Calculated properties

Compound; Case; Method; Remark; Infrared intensity (per cell, field normal to the surface) [km/mol]
α-cristobalite SiO2(101) with 4.9 single silanols per nm²; "band of the Hf-Cl stretch of Cl bonded to Hf (mixed with the Hf-O stretch of OH bonded to Hf and Sn; one mode per cell) at the reacting site after the step Sn-O-H* + HfCl4 → Sn-O-HfCl3* + HCl (earlier: SnCl4 binds at O-H and loses Cl as HCl, then H2O replaces the grafted group's Cl with OH, releasing HCl (three times)), 1.6 nm² cell"; r2SCAN+rVV10; "not checked against measurements; the product may have lower forms; less sure, as it couples to atoms that were held"; 23